Simulation summary

Formula; Case; Theory; Remark; Result
dissociation of adsorbed CHNH2 into CHNH* and H* on Si-terminated TaSi2(10-12); -; harmonic transition-state theory on rev-vdW-DF2; "this method missed its lab check on barriers; the surface itself rearranges"; "log₁₀ of the forward rate constant kf (s⁻¹) at 200 °C 4.8; log₁₀ of the forward rate constant kf (s⁻¹) at 300 °C 6.3; log₁₀ of the forward rate constant kf (s⁻¹) at 400 °C 7.3; log10 of the backward rate constant in site⁻¹ s⁻¹ at 300 °C and unit coverages 2.6"
reaction hfac* → CF3C(O)CC(CF3)O* + H* on Al-terminated θ-CuAl2(001); hfac: hexafluoroacetylacetonate; harmonic transition-state theory on rev-vdW-DF2; "this method missed its lab check on barriers; the surface itself rearranges; the saddle has no imaginary mode on a rigid slab; a much lower path may exist"; "log₁₀ of the forward rate constant kf (s⁻¹) at 200 °C -8.1; log₁₀ of the forward rate constant kf (s⁻¹) at 300 °C -4.3; log₁₀ of the forward rate constant kf (s⁻¹) at 400 °C -1.7"
Langmuir–Hinshelwood step Zn(C2H5)* + WCl5* → Zn(C2H5)Cl* + WCl4* on W(110); -; harmonic transition-state theory on optB88-vdW//rev-vdW-DF2; "the same calculation in rev-vdW-DF2 missed its lab check on barriers; close to its periodic image, so may depend on the cell's size; only an estimate, as no saddle converged; a reactant or product has no intact minimum"; "base-10 logarithm of the per-site forward rate constant in s⁻¹ at 200 °C and unit coverages 3.9; base-10 logarithm of the per-site forward rate constant in s⁻¹ at 300 °C and unit coverages 5.3; base-10 logarithm of the per-site forward rate constant in s⁻¹ at 400 °C and unit coverages 6.3"
AlCl3F(a) → AlCl2F(a) + Cl(a) on IrAl(110)-Al/Ir; -; harmonic transition-state theory on optB88-vdW//rev-vdW-DF2; the same calculation in rev-vdW-DF2 missed its lab check on barriers; "log₁₀ of the forward rate constant kf (s⁻¹) at 200 °C 6.7; log₁₀ of the forward rate constant kf (s⁻¹) at 300 °C 7.8; log₁₀ of the forward rate constant kf (s⁻¹) at 400 °C 8.5; log10 of the backward rate constant in site⁻¹ s⁻¹ at 300 °C and unit coverages 4.0"
loss of one H atom from adsorbed CH3C(C)CH to the Ni(111) surface, leaving CH3C(C)C* and H*; -; harmonic transition-state theory on r2SCAN+rVV10//rev-vdW-DF2; the same calculation in rev-vdW-DF2 missed its lab check on barriers; "log₁₀ of the forward rate constant kf (s⁻¹) at 200 °C 5.9; log₁₀ of the forward rate constant kf (s⁻¹) at 300 °C 7.1; log₁₀ of the forward rate constant kf (s⁻¹) at 400 °C 8.1; log10 of the backward rate constant in site⁻¹ s⁻¹ at 300 °C and unit coverages 7.4"
the reaction Zn(Me-amd)* → Zn* + Me-amd* on Rh(111); Me-amd: N,N'-dimethylacetamidinate; harmonic transition-state theory on r2SCAN+rVV10//rev-vdW-DF2; "the same calculation in rev-vdW-DF2 missed its lab check on barriers; the slab's lower magnetic state isn't used"; "log₁₀ of the forward rate constant kf (s⁻¹) at 200 °C 11.9; log₁₀ of the forward rate constant kf (s⁻¹) at 300 °C 12.0; log₁₀ of the forward rate constant kf (s⁻¹) at 400 °C 12.1; log10 of the backward rate constant in site⁻¹ s⁻¹ at 300 °C and unit coverages 9.9"
loss of one O atom from adsorbed OSiO to the Mo(321) surface, leaving SiO* and O*; -; harmonic transition-state theory on rev-vdW-DF2; this method missed its lab check on barriers; "log₁₀ of the forward rate constant kf (s⁻¹) at 200 °C 10.1; log₁₀ of the forward rate constant kf (s⁻¹) at 300 °C 10.6; log₁₀ of the forward rate constant kf (s⁻¹) at 400 °C 11.0; log10 of the backward rate constant in site⁻¹ s⁻¹ at 300 °C and unit coverages 3.0"
the reaction SiHOC(CH3)(CHC(CH3)(O))* → acac* + SiH* on Ir(211); acac: acetylacetonate; harmonic transition-state theory on r2SCAN+rVV10//rev-vdW-DF2; the same calculation in rev-vdW-DF2 missed its lab check on barriers; "log₁₀ of the forward rate constant kf (s⁻¹) at 200 °C 7.5; log₁₀ of the forward rate constant kf (s⁻¹) at 300 °C 8.5; log₁₀ of the forward rate constant kf (s⁻¹) at 400 °C 9.2; log10 of the backward rate constant in site⁻¹ s⁻¹ at 300 °C and unit coverages 1.9"
the reaction Al(CH3)3F* → Al(CH3)3* + F* on Al-terminated γ-TiAl(110); -; harmonic transition-state theory on RPBE//rev-vdW-DF2; "the surface itself rearranges; DFT didn't follow the whole path; further bonds break past the saddle"; "log₁₀ of the forward rate constant kf (s⁻¹) at 200 °C -1.0; log₁₀ of the forward rate constant kf (s⁻¹) at 300 °C 1.2; log₁₀ of the forward rate constant kf (s⁻¹) at 400 °C 2.7; log10 of the backward rate constant in site⁻¹ s⁻¹ at 300 °C and unit coverages 5.6"
dissociation of adsorbed CH3C(CH)CH2 into CH3C(C)CH2* and H* on Al-terminated Al3Ta(110); -; harmonic transition-state theory on optB88-vdW//rev-vdW-DF2; the same calculation in rev-vdW-DF2 missed its lab check on barriers; "log₁₀ of the forward rate constant kf (s⁻¹) at 200 °C 5.2; log₁₀ of the forward rate constant kf (s⁻¹) at 300 °C 6.6; log₁₀ of the forward rate constant kf (s⁻¹) at 400 °C 7.6; log10 of the backward rate constant in site⁻¹ s⁻¹ at 300 °C and unit coverages 9.0"
dissociation of adsorbed CH3CH2CH2CH3 into CH3CH2CH2CH2* and H* on Si-terminated Mo3Si(110); -; harmonic transition-state theory on rev-vdW-DF2; "this method missed its lab check on barriers; the barrier may be too low, as DFT didn't follow the whole path"; "log₁₀ of the forward rate constant kf (s⁻¹) at 200 °C 1.2; log₁₀ of the forward rate constant kf (s⁻¹) at 300 °C 3.0; log₁₀ of the forward rate constant kf (s⁻¹) at 400 °C 4.3; log10 of the backward rate constant in site⁻¹ s⁻¹ at 300 °C and unit coverages 4.5; log10 of the probability of reaction per surface impingement from the gas at 300 °C -9.4"
the reaction cyclo[CH2CH2CH2CHCHCH]* → chd* + H* on Ru(0001); chd: 1,3-cyclohexadiene; harmonic transition-state theory on optB88-vdW//rev-vdW-DF2; the same calculation in rev-vdW-DF2 missed its lab check on barriers; "log₁₀ of the forward rate constant kf (s⁻¹) at 200 °C 8.3; log₁₀ of the forward rate constant kf (s⁻¹) at 300 °C 9.1; log₁₀ of the forward rate constant kf (s⁻¹) at 400 °C 9.7; log10 of the backward rate constant in site⁻¹ s⁻¹ at 300 °C and unit coverages 6.7"
reaction Ti(C2H5)CpCl2* → Ti(C2H4)CpCl2* + H* on Al-terminated Al3Ti(110); -; harmonic transition-state theory on r2SCAN+rVV10//rev-vdW-DF2; "the same calculation in rev-vdW-DF2 missed its lab check on barriers; a bond is so stretched that an adsorbate may be little more than its pieces; may include the slab's own magnetism; the barrier may be too low, as DFT didn't follow the whole path; the barrier may be far too high, as the path may not begin at the reactant's lowest pose"; "log₁₀ of the forward rate constant kf (s⁻¹) at 200 °C 3.5; log₁₀ of the forward rate constant kf (s⁻¹) at 300 °C 5.0; log₁₀ of the forward rate constant kf (s⁻¹) at 400 °C 6.2"
the reaction Ta(N(CH3)2)2(NH2)* → Ta(HN(CH3)2)(N(CH3)2)(NH)* on N-terminated ε-TaN(10-11); -; harmonic transition-state theory on RPBE//rev-vdW-DF2; -; "log₁₀ of the forward rate constant kf (s⁻¹) at 200 °C 0.9; log₁₀ of the forward rate constant kf (s⁻¹) at 300 °C 3.0; log₁₀ of the forward rate constant kf (s⁻¹) at 400 °C 4.4; log10 of the reverse rate coefficient in s⁻¹ at 300 °C 4.6"
elementary step CH3CH2CH2* → CH3CHCH2* + H* on the Ni-terminated (100) surface of δ-Ni2Si (axes b < a < c); -; harmonic transition-state theory on RPBE//rev-vdW-DF2; -; "log₁₀ of the forward rate constant kf (s⁻¹) at 200 °C 11.6; log₁₀ of the forward rate constant kf (s⁻¹) at 300 °C 11.9; log₁₀ of the forward rate constant kf (s⁻¹) at 400 °C 12.1; log10 of the backward rate constant in site⁻¹ s⁻¹ at 300 °C and unit coverages 8.9"
the reaction SiHF2* → SiHF* + F* on Si-terminated C49-TiSi2(021) (axes a < c < b); -; harmonic transition-state theory on rev-vdW-DF2; this method missed its lab check on barriers; "log₁₀ of the forward rate constant kf (s⁻¹) at 200 °C 5.1; log₁₀ of the forward rate constant kf (s⁻¹) at 300 °C 6.4; log₁₀ of the forward rate constant kf (s⁻¹) at 400 °C 7.4; log10 of the backward rate constant in site⁻¹ s⁻¹ at 300 °C and unit coverages 7.4"